NiAl (nickel monoaluminide) (Pm-3m), suspended 1.49 nm diameter [111]-oriented nanowire, 74 atoms per unit cell, composition Al37Ni37, T = 300 K, transport along the wire axis by PBEsol on rescaled r2SCAN geometries (remark: not checked against measurements) → ballistic conductance (Fermi level shifted by -0.2 eV) 14.0 G₀, ballistic conductance (Fermi level shifted by -0.1 eV) 18.6 G₀, ballistic conductance (Fermi level shifted by +0.1 eV) 18.3 G₀, ballistic conductance (Fermi level shifted by +0.2 eV) 16.0 G₀
Ta (elemental tantalum) (Im-3m), suspended 0.46 nm diameter [100]-oriented nanowire, temperature 300 K, axial current flow, 3 atoms in the 1D unit cell by PBEsol on rescaled r2SCAN geometries (remark: not checked against measurements; functionals differ widely on its moments; very sensitive to the Fermi level) → ballistic conductance (Fermi level shifted by -0.2 eV) 3.89 G₀, ballistic conductance (Fermi level shifted by -0.1 eV) 3.83 G₀, ballistic conductance (Fermi level shifted by +0.1 eV) 2.08 G₀, ballistic conductance (Fermi level shifted by +0.2 eV) 1.06 G₀
Nb (columbium) (Im-3m), suspended 0.57 nm diameter [111]-oriented nanowire, temperature 300 K, axial current flow, 4 atoms in the 1D unit cell by PBEsol on rescaled r2SCAN geometries (remark: not checked against measurements) → ballistic conductance (Fermi level shifted by -0.2 eV) 4.32 G₀, ballistic conductance (Fermi level shifted by -0.1 eV) 4.77 G₀, ballistic conductance (Fermi level shifted by +0.1 eV) 5.41 G₀, ballistic conductance (Fermi level shifted by +0.2 eV) 5.77 G₀
RhSi (P213), free-standing 0.46 nm diameter [100] nanowire, 6 atoms per repeat, as Rh3Si3, 300 K, current along the wire by PBEsol on rescaled r2SCAN geometries (remark: not checked against measurements; partly reconstructed from the ideal cut) → ballistic conductance (Fermi level shifted by -0.2 eV) 2.85 G₀, ballistic conductance (Fermi level shifted by -0.1 eV) 2.98 G₀, ballistic conductance (Fermi level shifted by +0.1 eV) 3.02 G₀, ballistic conductance (Fermi level shifted by +0.2 eV) 3.72 G₀